With DFT-r2SCAN, we obtain for an O atom (bonded to 1 In and 3 Zn; 2.64 Å from the defect) at an O vacancy holding two H (charge 0; as two H on metals; the missing O was bonded to 4 In; nearest metals In at 2.3 Å, In at 2.6 Å, In at 2.6 Å, In at 2.8 Å and Zn at 3.0 Å) in a-In-Zn-O (cation ratio In:Zn = 1:2) (remark: not checked against measurements; a learned potential made the glass; with the core hole its sign may differ) an initial-state chemical shift of the O 1s binding energy from its mean in the defect-free film of 0.03 eV and a defect-induced initial-state shift in the O 1s binding energy of the same atom of -0.24 eV.
Calculations on the gas-phase dissociative ionization e⁻ + AlMe2(NHtBu) → AlMe2⁺ + NHtBu + 2 e⁻ with PBE0-D3(BJ)//ωB97X-D3(BJ) (remark: not checked against measurements) yield a thermochemical onset at 0 K of 10.35 eV.
With optB88-vdW on rev-vdW-DF2 geometries, we obtain for an ordered monolayer of the alcohol C4H10O (R-OH → RO* + ½ H2, R = butyl) on bare (0001)-oriented cobalt surface (areal density 3.81 nm⁻², 1-molecule supercell) (remark: not checked against measurements) a SAM formation energy per molecule vs the unfunctionalized surface and gas-phase precursor (negative if exothermic) of -1.26 eV.
With DFT-r2SCAN, we obtain for Zn on Ge's site in rutile GeO2 (space group P42/mnm) (charge -2) (remark: such values missed their lab check) an oxygen 1s initial-state chemical shift in binding energy, referenced to the perfect lattice and averaged over the 4 atoms in the lower-valued of 2 distinct sets lying 2.0 Å from the centre of the defect of -1.67 eV, an average initial-state O 1s core-level shift (CLS, binding-energy scale) from pristine bulk for 2 atoms in the shell 2.0 Å from the defect center, higher in value of the shell's 2 environments of -1.40 eV, a Ge 2p binding-energy shift from the defect-free crystal in the initial-state approximation (average of 2 atoms 2.8 Å from the defect center) of -0.95 eV, an O 1s binding-energy shift from the defect-free crystal in the initial-state approximation (average of 2 atoms 3.3 Å from the defect center) of -0.56 eV, an O 1s binding-energy shift from the defect-free crystal in the initial-state approximation (average of 2 atoms 3.4 Å from the defect center) of -0.56 eV and a Ge 2p binding-energy shift from the defect-free crystal in the initial-state approximation (average of 3 atoms 3.4 Å from the defect center) of -0.69 eV.